Calculated properties

crystal & symmetry & functional & theoretical energy difference ΔE (absorption onset minus band gap) [eV] & lowest photon energy with direct absorption coefficient α_dir ≥ 10 μm⁻¹ [eV] & 589 nm absorption coefficient due to k-conserving transitions [per μm] & photovoltaic efficiency limit of a 0.5 μm film from direct optical transitions [%] \\
\hline
BaLaBi2S6 & P2_1/c, no. 14 & r2SCAN shifted to the HSE06 gap + SOC & 0.55 & 2.18 & 8.9 & 16.9 \\